Calculated properties

crystal & space group & system & theory & remark & result \\
\hline
CdZn2Te2Se & Cmc21 & - & r²SCAN+rVV10 & - & magnetic moment 0.0 μ_B/atom \\
SbSnTa6 & Pm-3, cubic & - & r2SCAN meta-GGA & - & calculated density 14.95 g/cm^3; energy relative to competing phases -5 meV/atom; atomisation energy per atom 6.82 eV per atom; DOS at E_F 0.74 per eV per atom \\
ordered Mg0.5Cd0.5SiAs2 & I-4, tetragonal & In substitutional on Cd (InCd) & a hydrogen-like model (on r²SCAN's band mass) & a hydrogen-like estimate & donor ionisation energy (E_C − E_D) 0.03 eV; depth of the defect's deepest level from the nearer band edge 0.03 eV \\
C5Zr6 & C2/m, monoclinic & single lanthanum impurity atom & DFT (PBEsol) & - & Zr-site substitutional solution enthalpy of La 2.71 eV; E_sol(La_Zr) at the solubility limit 2.71 eV; volume change per La atom substituting for Zr 9.8 Å3 \\
Cu2HgSe4Si & I-42m, tetragonal & - & r²SCAN+rVV10 & - & theoretical VBM–CBM gap 0.2 eV \\
RuTm & Pm-3m, cubic & - & r2SCAN meta-GGA & 4f moments left out & magnetic moment 0.0 μ_B/atom \\
ordered NaIn0.5Al0.5S2 & I-4, tetragonal & - & r²SCAN+rVV10 & - & bulk elastic modulus 34 GPa \\
AgAlCd2Te4 & I-42m, tetragonal & Mg substitutional on Al (MgAl) & the study of a defect (r²SCAN+rVV10, against HSE06's band edges) & - & defect formation energy E_f (E_F at midgap, most favorable chemical potentials) 0.22 eV \\
(21-31)-oriented Ag5Na surface & P6/mmm, hexagonal & - & r2SCAN meta-GGA & - & surface energy σ 0.8 J m-2 \\
Ag6O8SSn & I4_1/amd, tetragonal & - & HSE06 hybrid DFT & - & theoretical VBM–CBM gap 0.5 eV \\
Si2(CN2)N2 & C2 & no spin & r2SCAN meta-GGA & - & formation energy per atom -0.8 eV per atom \\
ordered Cu2Te2.5Se0.5 & Pmmn, orthorhombic & - & r2SCAN meta-GGA & - & average volume per atom 24 Å³ per atom \\